DFT results

MS2 gives BaO₃W [Pm3̄m] (remark: doubtful: it includes the strain energy of another functional's geometry) an E_form of -2.35 eV/atom.
DFT-PBEsol gives 6H-SiC [P63mc] (started as P63mc (form 2)) an E_form of -0.26 eV/atom. In the lab, SiC (P63mc) shows a formation enthalpy of -65.2 kJ/mol (6H, 298 K).
DFT-PBE predicts that SSe₂Sn₄Te [Pmm2] (remark: doubtful: it includes the strain energy of another functional's geometry) has an E_form of -0.35 eV/atom.
DFT-r2SCAN gives Nd₂NiSi₃ [P6̄m2] (remark: doubtful: it includes the strain energy of another functional's geometry) an E_form of -0.71 eV/atom.
DFT-PBEsol gives TaNbW2 [Pmmm] an E_form of -0.06 eV/atom.
DFT-PBE predicts that AsBa₃Bi [P6₃/mmc] has an E_form of -0.83 eV/atom.
PBE+D3(BJ) gives O₄TiW [P6̄m2] an E_form of -2.18 eV/atom.
optB86b-vdW predicts that IrNi₂Si₆ [Immm] has an E_form of -0.41 eV/atom.
PBE+U predicts that FeO₄PRb [P2₁] has an E_form of -2.44 eV/atom.
PET-OMat-S (machine-learned potential) predicts that As₂Ga₂Zn [Cmmm] has an E_form of 0.11 eV/atom.
MACE-MPA-0 (machine-learned potential) gives LaNaO₆Ru₂ [Imm2] an E_form of -1.84 eV/atom.
DFT-PBE predicts that C₅TaV₄ [I4/mmm] (remark: doubtful: it includes the strain energy of another functional's geometry) has an E_form of -0.51 eV/atom.
DFT-PBEsol predicts that Hg₅SSe₅Zn [Pm] (remark: doubtful: it includes the strain energy of another functional's geometry) has an E_form of -0.30 eV/atom.
DFT (LDA) gives AlGaO₃ [R32] an E_form of -2.75 eV/atom.
WC gives AuCu₂In₂Ni [P3m1] an E_form of -0.03 eV/atom.
MACE-MPA-0 (machine-learned potential) predicts that Ba₂NbO₆Pb [Amm2] has an E_form of -2.47 eV/atom.
SevenNet-0 (machine-learned potential) gives Al₂CuNi [Cm] an E_form of -0.44 eV/atom.
DFT-PBEsol gives AsCdClMg [P3m1] an E_form of -0.53 eV/atom.
TPSS predicts that CdPbSe₂ [P3m1] (remark: doubtful: it includes the strain energy of another functional's geometry) has an E_form of -0.46 eV/atom.
SevenNet-0 (machine-learned potential) predicts that VSnS4 [Cmmm] has an E_form of -0.41 eV/atom.
r2SCAN+D3(BJ) gives Ge₂SbTa [P3m1] an E_form of 0.37 eV/atom.
DFT-PBEsol predicts that Zr2Fe2AsI [R3m] (remark: doubtful: it includes the strain energy of another functional's geometry) has an E_form of -0.46 eV/atom.
DFT-PBEsol gives Mg₂O₆TiZr [Amm2] (remark: doubtful: it includes the strain energy of another functional's geometry) an E_form of -2.80 eV/atom.
rev-vdW-DF2 gives Al3B3N5As [P3m1] (remark: doubtful: the cells may differ in a second way, such as a distortion that only some of them made, so their differences needn't come from the stated change) an E_form of -0.56 eV/atom.
DFT-PBEsol gives Al₄CdMgO₈ [F4̄3m] an E_form of -2.80 eV/atom.
DFT (LDA) predicts that indium(II) selenide (InSe) [Pnnm] (P21/c symmetry prior to optimization) has an E_form of -0.49 eV/atom. Measurements on InSe (phase not stated) find a formation enthalpy of -28.2 kcal/mol (298 K, combustion calorimetry).
DFT (LDA) predicts that Co₇Si₈Zr [Pmmm] (remark: doubtful: it includes the strain energy of another functional's geometry) has an E_form of -0.51 eV/atom.
MACE-MPA-0 (machine-learned potential) gives β-copper(I) gallium oxide (remark: doubtful: it includes the strain energy of another functional's geometry) an E_form of -1.32 eV/atom.
WC gives C₅GePb₄ [R3m] (remark: doubtful: it includes the strain energy of another functional's geometry) an E_form of 1.22 eV/atom.
DFT-PBEsol predicts that Al₆CoNiRu [P3̄m1] (P3̄m1 site ordering, fraction of unlike pairs = 33%) has an E_form of -0.33 eV/atom.
r2SCAN+D3(BJ) gives Bi₂CaMg₂ [P3̄m1] an E_form of -0.68 eV/atom.
MACE-MPA-0 (machine-learned potential) predicts that S₂Sb₂Te [I4₁md] (remark: doubtful: it relaxed to a cell whose proportions differ from the given one's by over 8%) has an E_form of -0.09 eV/atom.